First-principles data

Ca2CoZn2 (Immm, #71)
functional: PET-OMat-S (machine-learned potential)
incompressibility: 45 GPa

RbAlAsH (P6_3mc, #186)
functional: DFT-LDA
cell volume per atom: 22.0 Å³/atom

FeRhNi4 (Amm2)
functional: mBEEF
magnetic moment per atom: 1.14 μB/atom

Sr3SiH2 (Cmcm, #63)
functional: HSE06 hybrid DFT
cell volume per atom: 25.3 Å³/atom

Al3P2Sb (Immm)
functional: r2SCAN meta-GGA
cell volume per atom: 18.5 Å³/atom

Sr2Ca2Sb2Te (I4/mmm, #139)
functional: MACE-MPA-0 (machine-learned potential)
E_form: -0.96 eV atom⁻¹

Co3Pd2Ge3 (P3m1, #156)
functional: HSE12s
magnetic moment per atom: 0.81 μB/atom

Fe3Co2Ni7 (C2), +1% biaxial strain in the (001) plane
functional: DFT (PBEsol)
cell volume per atom: 10.7 Å³/atom

CdGa7 (Fm-3m)
functional: TPSS
E_form: -0.01 eV atom⁻¹

LaMnNP (P4/nmm, #129), +1.5% (001) biaxial strain
functional: r2SCAN meta-GGA
calculated band gap: 0.00 eV

Nb5Te4 (I4/m, #87), +3% strain along the [001] axis, no transverse cell relaxation
functional: DFT-LDA
calculated band gap: 0.00 eV

Sc3ZnS (Cmcm, #63)
functional: DFT-LDA
DOS near EF (about ±0.2 eV): 0.620 states/eV per atom